Computed values

According to DFT (r2SCAN), Sb substituting for Zn in Sr2ZnTeO6 in C2/m (1 in 4) has a lattice constant a of 9.904 Å, a unit-cell parameter b of 5.681 Å, a c lattice constant of 5.733 Å, an average distance from the dopant site to its 6 nearest neighbors of 2.167 Å and a volumetric strain based on volume per atom of 5.040 %.
According to SCAN+rVV10, the point defect F$_\text{O}$ in NiC$_{4}$N$_{2}$H$_{8}$O$_{4}$ in C2/m (1-in-8 replacement) (remark: doubtful: it includes the strain energy of another functional's geometry) has a ΔE$_{sub}$ of 1.20 eV.
At the DFT-PBEsol level, the (10$\bar{1}$1) surface of SrOs$_{2}$O$_{6}$ in P$\bar{3}$1m (3.4 Å thick film) shows a γ$_{surf}$ of 0.75 J/m².
According to PET-OMat-S (machine-learned potential), SiGe in Pnnm has a formation energy from the elements of 0.02 eV/atom.
At the DFT (r2SCAN) level, a (100) slab of Mg$_{2}$ScSn$_{3}$ (~9 Å slab cut parallel to {110} of the tetragonal parent structure, with Cd occupying the outermost Mg sites) (remark: doubtful) shows a mean density of states in a window of roughly ±0.2 eV centred on E$_{F}$ of 0.577 states/eV per atom.
According to hybrid DFT (HSE06), the point defect Ta$_\text{Zr}$ (site 1 of 4) in HfZr$_{4}$MoN$_{6}$ in P3m1 (1-in-16 replacement) has a ΔE$_{sub}$ of 0.87 eV.
At the hybrid DFT (HSE06) level, Sc$_{2}$Ni$_{2}$O$_{7}$ in Fd$\bar{3}$m shows a calculated largest spacing between adjacent energy levels near the Fermi level of 2.071 eV and a calculated gap between the highest occupied and lowest unoccupied levels of 2.071 eV.
At the DFT (LDA) level, the point defect Ag$_\text{Mg}$ in SrMgCu$_{2}$Si$_{2}$ in P$\bar{3}$m1 (1-in-4 replacement) shows a mean density of states in a window of roughly ±0.4 eV centred on E$_{F}$ of 0.392 states/eV per atom.
According to HISS, the (10-10) surface of YPd2Si in P63/mmc (11.0 Å film) has a vacuum work function of 3.42 eV.
At the SG4 level, O substituting for N in Hf2Zr2CN in Cmmm (1 in 4) shows a mean density of states in a window of roughly ±0.4 eV centred on E$_{F}$ of 0.522 states/eV per atom.
According to vdW-DF-C09, the point defect Te$_\text{Sb}$ in ordered CaAuP$_{0.5}$Sb$_{0.5}$ in P3m1 (1-in-9 replacement) (remark: doubtful) has a mean density of states in a window of roughly ±0.4 eV centred on E$_{F}$ of 0.272 states/eV per atom.
According to MACE-MPA-0 (machine-learned potential), Mg$_{3}$CuO$_{4}$ in Pm$\bar{3}$m has an average volume per atom of 9.6 Å³ per atom.
At the DFT (LDA) level, a sheet of Ga2SeS in Pm (1 layer) shows an average electron effective mass of 0.19 m_0.
According to DFT-PBEsol, MnTe in I$\bar{4}$m2 has a lattice constant a of 4.386 Å and a c lattice constant of 6.009 Å.
According to AM05, La$_{2}$Sc$_{2}$BiSb in I4mm has a mean density of states in a window of roughly ±0.2 eV centred on E$_{F}$ of 1.468 states/eV per atom, a G$_{VRH}$ of 31.23 GPa, an E$_{Hill}$ of 80.40 GPa, a C$_{11}$ of 93.76 GPa, a C$_{12}$ of 51.54 GPa and a C$_{13}$ of 40.44 GPa.
At the optB88-vdW level, the point defect Sb$_\text{Te}$ in ordered AgAlSe$_{1.5}$Te$_{0.5}$ in C2 (1-in-4 replacement) (remark: doubtful: it includes the strain energy of another functional's geometry) shows a ΔE$_{sub}$ of 1.45 eV.
According to DFT (LDA), the point defect Ga$_\text{Al}$ (6-fold site) in Ba$_{7}$Al$_{13}$ in P$\bar{3}$m1 (1-in-26 replacement) (remark: doubtful: it includes the strain energy of another functional's geometry) has a ΔE$_{sub}$ of -0.30 eV.
At the PET-OMat-S (machine-learned potential) level, CrCo$_{5}$Al$_{4}$ in P4/mmm (remark: without LO-TO splitting) shows an ω$_{max}$(Γ) of 391 cm-1.
At the PET-OMat-S (machine-learned potential) level, ordered FeS$_{0.5}$Te$_{0.25}$Se$_{0.25}$ in P4mm (remark: doubtful: it includes the strain energy of another functional's geometry) shows an E$_{mix}$ (ref. Fe$_{2}$SSe and Fe$_{2}$STe, both P4mm) of -2.584 meV/atom.
At the optPBE-vdW level, the point defect As$_\text{N}$ (site 3 of 4) in ordered Ga$_{1.5}$Al$_{1.5}$N$_{2}$P in P3m1 (1-in-12 replacement) shows a mean density of states in a window of roughly ±0.4 eV centred on E$_{F}$ of 0.043 states/eV per atom.
According to DFT (r2SCAN), AuCu$_{2}$Zn in I4/mmm has a lattice constant a of 3.803 Å and a c lattice constant of 7.497 Å.
At the HSE12s level, Li substituting for Sb in rhombohedral Sb in R-3m (1 in 32) shows a mean density of states in a window of roughly ±0.4 eV centred on E$_{F}$ of 0.207 states/eV per atom.
According to r2SCAN+SOC, La$_{3}$AuAg$_{3}$ in Imm2 has a mean density of states in a window of roughly ±0.2 eV centred on E$_{F}$ of 0.840 states/eV per atom.
According to DFT-PBEsol, the (11$\bar{2}$0) surface of UCuGa in P6$_{3}$/mmc (9.1 Å thick film) has a γ$_{surf}$ of 1.61 J/m².